DFT results

Q: What does r2SCAN+rVV10 give for the band of the torsion of OH bonded to Si (one mode per cell) at the reacting site after the step Hf-O-H* + ZnEt2 → Hf-O-ZnEt* + C2H6 (earlier: HfCl4 binds at O-H and loses Cl as HCl, then H2O replaces the grafted group's Cl with OH, releasing HCl (three times)) on (101) surface of α-cristobalite SiO2 with 4.9 Q³ silanols/nm² (supercell cross-section 1.6 nm²) (remark: the product may have lower forms)?
A: The share of the named motion in the band is 62 %.